Within r2SCAN+U, NaPu₄Br₁₀ [I4/m] is found to have a net magnetization of 1.53 Bohr magnetons per atom.

Sc₃Sn [Pm3̄m] was studied in r2SCAN meta-GGA, where its net magnetization equals 0.67 Bohr magnetons per atom.

Within r2SCAN meta-GGA, Hf₃Co₈Ni [R3m] is found to have a net magnetization of 0.88 Bohr magnetons per atom.

C2H5FeN2O2S [P21/c] was studied in r2SCAN+rVV10, where its net magnetization equals 0.00 Bohr magnetons per atom.

Within r2SCAN+U, MnSc2O4 [Fd-3m] is found to have a net magnetization of 0.00 Bohr magnetons per atom.

KBiCuBr₆ [C2] was studied in r2SCAN+U+rVV10, where its net magnetization equals 0.00 Bohr magnetons per atom.

BaCo₂P₂ [I4/mmm] was studied in r2SCAN meta-GGA, where its net magnetization equals 0.21 Bohr magnetons per atom.

Within r2SCAN meta-GGA, MnNi₁₅Sb₄ [P4/mmm] is found to have a net magnetization of 0.34 Bohr magnetons per atom.

Hf₂MnCo [Fm3̄m] was studied in r2SCAN meta-GGA, where its net magnetization equals 0.00 Bohr magnetons per atom.

Sr₄CuRh₂O₉ [C2] was studied in r2SCAN meta-GGA, where its net magnetization equals 0.10 Bohr magnetons per atom.

La₂RuCu₃Ge₄ [P4̄m2] was studied in r2SCAN meta-GGA, where its net magnetization equals 0.00 Bohr magnetons per atom.

Within r2SCAN meta-GGA, Cu2NiS3 [Imm2] is found to have a net magnetization of 0.00 Bohr magnetons per atom.

Within r2SCAN meta-GGA, LaYMgZn [P4mm] is found to have a net magnetization of 0.07 Bohr magnetons per atom.

Y₄Bi₂Sb [I4̄2d] was studied in r2SCAN+rVV10, where its net magnetization equals 0.40 Bohr magnetons per atom.

Within r2SCAN+U, Ta₂VO₆ [C2/m] is found to have a net magnetization of 0.00 Bohr magnetons per atom.

HfFe₄Sb [F4̄3m] was studied in r2SCAN meta-GGA, where its net magnetization equals 1.51 Bohr magnetons per atom.

YFe2Co9 [P4/mbm] was studied in r2SCAN meta-GGA, where its net magnetization equals 1.75 Bohr magnetons per atom.

Within r2SCAN+rVV10, Rb2MnAlSe4 [Fddd] is found to have a net magnetization of 0.50 Bohr magnetons per atom.

Within r2SCAN meta-GGA, Li₂EuSiSe₄ [I4̄2m] is found to have a net magnetization of 0.00 Bohr magnetons per atom.

TiTa₂O₆ [C2/m] was studied in r2SCAN+U, where its net magnetization equals 0.00 Bohr magnetons per atom.

Bi₂PdIrO₈ [P2/m] was studied in r2SCAN meta-GGA, where its net magnetization equals 0.00 Bohr magnetons per atom.

LaRhPdAs₂ [P4/nmm] was studied in r2SCAN meta-GGA, where its net magnetization equals 0.00 Bohr magnetons per atom.

YMg₆Zr [P4/mmm] was studied in r2SCAN meta-GGA, where its net magnetization equals 0.00 Bohr magnetons per atom.

Within r2SCAN+U, Li₆Mn₅SbO₁₂ [C2] is found to have a net magnetization of 0.00 Bohr magnetons per atom.